HfZrS₂Te₂ (space group P3̄m1), +1.5% biaxial strain parallel to (0001), zero out-of-plane strain; r2SCAN+rVV10 (remark: without LO-TO splitting); maximum zone-center phonon frequency (no LO-TO splitting): 302 cm-1